First-principles data

optB88-vdW//rev-vdW-DF2 run on RuH2(PF3)2(ads) → RuH(PF3)2(ads) + H(ads) on the Ru(0001) surface (remark: this method puts whole depositions too far uphill; a ligand is bound by another atom than usual; a bond is so stretched that an adsorbate may be little more than its pieces) finished: reaction energy for separately adsorbed reactants and products = -0.01 eV
optB88-vdW//rev-vdW-DF2 run on the reaction SiOC(CH3)(CHC(CH3)(O))* → acac* + Si* on Mo(111), acac: acetylacetonate (remark: not checked against measurements) finished: reaction energy for separately adsorbed reactants and products = -0.72 eV